First-principles data

compound	symmetry	case	theory	remark	result
corundum (Al$_2$O$_3$)	-	interstitial Ru, charge 0, spin 1, about S6 symmetry, nucleus: Ru with 2 Al at 2.20 Å and 6 O at 2.22 Å, part of the defect and with the most spin	DFT-HSE06	the ground state is unsure	net unpaired spin inside the atomic Voronoi polyhedron 1.605 electrons; net s-electron spin within the atom's projector augmented-wave sphere 0.001 electrons; net p-electron spin within the atom's projector augmented-wave sphere -0.002 electrons; integrated d spin density inside the atomic PAW sphere 1.590 electrons
reaction of adsorbed H$_2$O$_2$ with adsorbed O to give adsorbed OOH and adsorbed OH on Mo(110) pre-covered with 10.7 O atoms per nm²	-	simulation cell of 1.12 nm² in the surface plane	rev-vdW-DF2	not checked against measurements; an adsorbed state may be short-lived; a bond is so stretched that an adsorbate may be little more than its pieces; a pose with a barely broken bond is lower; includes a transfer of charge that depends on the cell, and is probably overstated; the layer has a lower arrangement that the search missed	energy of reaction with all species adsorbed separately -0.64 eV
InP	P63mc	wurtzite structure, in tension along [0001], other stresses relaxed	RPBE	the same calculation in r2SCAN missed its lab check	tensile σ$_{ideal}$ (first true-stress peak) 9.28 GPa
dissociation of adsorbed cyclo[C(CH$_2$CH$_3$)(SiI)CHCHCHCH] into adsorbed EtCp and SiI on the Co/Si-terminated (110) surface of CoSi$_2$	-	-	rev-vdW-DF2	this method missed its lab check; the barrier may be too low, as DFT didn't follow the whole path	E$_a$ from the adsorbed reactant 0.67 eV